CuAsO4 (space group I41md), (110) surface, 6.7 Å film
functional: optB88-vdW
EA: 7.63 eV